Computed values

## step in which adsorbed CH₃OH and adsorbed F react to give adsorbed CH₃O and adsorbed HF on Ru(0001)
rev-vdW-DF2 results
length of the breaking O-H bond in the transition state: 2.09 Å
hydrogen-fluorine distance in the activated complex (bond being formed): 0.95 Å
abs(ν_imag) at the TS, rigid slab: 233 cm^-1
transition-state net Bader charge of the adsorbate: -0.55 e
ZPE correction to the forward barrier: -0.07 eV

## the reaction CH3OH* → CH3O* + H* on Mo(110) precovered with 2.7 CH2CHCH2 per nm², 1.12 nm² cell
rev-vdW-DF2 results
length of the breaking O-H bond in the transition state: 1.16 Å
abs(ν_imag) at the TS, rigid slab: 805 cm^-1
transition-state net Bader charge of the adsorbate: -0.36 e
ZPE correction to the forward barrier: -0.18 eV